Calculated properties

cerium sesquioxide (Ce2O3) (P-3m1, #164)
functional: PBEsol
spin magnetic moment of Ce: 0.78 μ_B

CeRu2Si2 (I4/mmm, #139)
functional: r2SCAN
spin magnetic moment of Ce: 0.83 μ_B

Ce3Pd3Bi4 (I-43d, #220)
functional: LAK
spin magnetic moment of Ce: 0.00 μ_B

Ce3Ga3Ge2O10S3 (P-62c, #190)
functional: HSEsol
spin magnetic moment of Ce: 0.94 μ_B

CeCu2Si2 (I4/mmm, #139)
functional: B3LYP
spin magnetic moment of Ce: 0.98 μ_B
experiment: ordered moment = 0.1 μB (ThCr2Si2 type, for Ce, incommensurate spin-density-wave order, neutron diffraction)

C15 Laves phase CeIr2
functional: optB88-vdW
spin magnetic moment of Ce: 0.12 μ_B

Ce6Si4S17 (P-1, #2)
functional: revPBE
spin magnetic moment of Ce: 1.01 μ_B

cerium hexaboride (CeB6) (Pm-3m, #221)
functional: r²SCAN+D3
spin magnetic moment of Ce: 0.93 μ_B
experiment: ordered moment = 0.7 μB (CaB6 type, for Ce, 1.3 K)

CeNi2Al3 (P6/mmm, #191)
functional: HSE06
spin magnetic moment of Ce: 0.97 μ_B

CeAl2 (Fd-3m)
functional: r²SCAN+D3
spin magnetic moment of Ce: 0.91 μ_B
experiment: ordered moment = 0.8 μB (for Ce, approximate amplitude of sinusoidally modulated moment (spin density wave))

CsCeCdSe3 (Cmcm, #63)
functional: PBE+D3
spin magnetic moment of Ce: 0.99 μ_B

skutterudite CeOs4P12
functional: optB86b-vdW
spin magnetic moment of Ce: 0.00 μ_B

Ce15B8N25 (R-3c)
functional: PBE0
spin magnetic moment of Ce: 0.93 μ_B

CePt (Cmcm, #63)
functional: BEEF-vdW
spin magnetic moment of Ce: 0.00 μ_B

CeRhIn5 (P4/mmm, #123)
functional: PBE0
spin magnetic moment of Ce: 0.99 μ_B
experiment: ordered moment = 0.8 μB (for Ce, approximate value)

wakefieldite (cerium vanadate)
functional: HSE06
spin magnetic moment of Ce: 0.95 μ_B